Simulation summary

Zn3Cd2S3Se2 [Imm2, No. 44] (+2% biaxial strain in the (010) plane) was studied in hybrid DFT (HSE06), where its calculated electronic band gap equals 2.09 eV. Within TPSS, AlNbZrC [P-6m2, No. 187] is found to have a formation energy from the elements of -0.68 eV per atom. NbZrC2 [R-3m, No. 166] was studied in DFT (r2SCAN), where its mean atomic volume equals 12.1 Å^3/atom. SrCuBi [I41md] was studied in DFT (r2SCAN) (remark: without LO-TO splitting), where its maximum zone-center phonon frequency (no LO-TO splitting) equals 164 cm-1.